(311)-oriented half-Heusler DyPtSb surface, terminated by Dy over Sb, from the bulk band edges
functional: hybrid DFT (HSE06)
remark: 4f levels left out
VBM depth below vacuum: 2.90 eV

MgS₅Zn₄ in P3m1, trigonal, zinc-on-sulfur antisite (Zn_S), 1b site at fractional coordinates 1/3, 2/3, 0.82, optimal growth conditions for forming this defect
functional: r2SCAN with HSE06 band edges
formation energy for EF in the middle of the band gap: 2.77 eV